{"formula": "orthorhombic CaSiN2", "case": "point defect N_Si, 8c site (0.23, 0.52, 0.81)", "xc": "r2SCAN with HSE06 band edges", "remark": "further charges may be stable", "(+1/−1) level relative to the valence band maximum [eV]": 1.81, "(+1/−1) level's depth below the conduction band minimum [eV]": 2.93, "(−1/−2) level relative to the valence band maximum [eV]": 2.59, "(−1/−2) level's depth below the conduction band minimum [eV]": 2.15, "(−2/−3) level relative to the valence band maximum [eV]": 3.04, "(−2/−3) level's depth below the conduction band minimum [eV]": 1.71}
{"formula": "MgAl2Se4", "sg": "No. 166", "case": "point defect V_Mg", "xc": "r2SCAN+rVV10 with HSE06 band edges", "remark": "further charges may be stable", "(+1/0) level relative to the valence band maximum [eV]": 0.14, "(+1/0) level's depth below the conduction band minimum [eV]": 1.94, "(−1/−2) level relative to the valence band maximum [eV]": 1.24, "(−1/−2) level's depth below the conduction band minimum [eV]": 0.84}